PET-OMAD-S (machine-learned potential) run on TiZrC2 [Pmmn, No. 59] finished: formation enthalpy = -0.87 eV atom⁻¹
rVV10 run on Sn5GeAs6 [Cm, No. 8] finished: atomic volume = 28.6 Å³ per atom